Computed values

| compound | space group | system | method | remark | mean electron effective mass [electron masses] |
|---|---|---|---|---|---|
| FrRb2Ag3Bi2 | R-3m | - | DFT (r2SCAN) | - | 0.29 |
| Sr4SeSBr4 | C2/m | - | optB88-vdW | - | 0.30 |
| Zn2P2Se5S | P1 | - | rVV10 | - | 0.16 |
| KNa2YCl6 | R3 | - | DFT (PBEsol) | doubtful | 4.85 |
| CdSnO3 | C2/m | - | r2SCAN+rVV10 | - | 0.21 |
| Cd6Se3Te2S | P31m | - | DFT (r2SCAN) | - | 0.10 |
| MgCdPb4S2Se4 | Cm | - | rSCAN | doubtful | 0.23 |
| CaMg2AsP | P3m1 | (1+1) SL | MGGAC | - | 0.43 |